Simulation summary

Formula & Symmetry & Method & Result \\
\hline
V$_3$CN & Cmcm, #63 & DFT (r2SCAN) & ΔH$_f$ -0.9 eV atom⁻¹ \\
Ni5ZnGaGe & Pmm2 & DFT (r2SCAN) & computed E$_{gap}$ 0.0 eV \\